Computed values

According to AM05, AlBN2 (P3m1) (-1.2% biaxial strain in the (10-10) plane) has an average volume per atom of 8.1 Å3/atom.